DFT results

- In2Ga2AlN5 (space group C2221): HSE06@PBE computed E_g 1.65 eV